DFT results

We ran r²SCAN on substitutional Ru at the Al site of the Σ5 (210)[001] symmetric tilt grain boundary in CsCl-type RuAl (most stable site, one antisite atom per 1.19 nm²) and found that its d_min(Ru-Ru) from the antisite atom is 2.56 Å, its smallest Ru-Al interatomic spacing involving the antisite atom is 2.76 Å, its Bader partial charge of the Ru antisite defect atom is -0.05 e, its Hirshfeld-partitioned magnetic moment of the antisite Ru is 0.76 μB and its atomic volume of the Ru antisite from Voronoi tessellation is 14.2 Å³.